Ta2AlC MAX phase in P63/mmc, (0001) surface / learned potential, on a structure that it relaxed and DFT didn't / ΔE_H* (MLFF energy and relaxation, not DFT-relaxed) -1.21 eV / ΔE_O* (MLFF energy and relaxation, not DFT-relaxed) -2.59 eV / ΔE_H* − ΔE_O* (ML potential, geometry relaxed by the same potential and not by DFT) 1.38 eV